interface between SiO2 and Si(110), Si dangling bond (backed by three Si, a centre of the Pb family) with added F near the interface, 0.9 angstroms inside the silicon from interface 2 / DFT-HSE06 (remark: one site in one model; the site was built around H, so may be tight; a lower structure may be missing; not checked against measurements) / binding energy (positive if bound) relative to interstitial F 7.8 Å into the Si (Fermi level at the VBM of Si): 2.04 eV / binding energy (positive if bound) relative to interstitial F 7.8 Å into the Si (Fermi level at mid-gap of Si): 2.76 eV / binding energy (positive if bound) relative to interstitial F 7.8 Å into the Si (Fermi level at the CBM of Si): 2.70 eV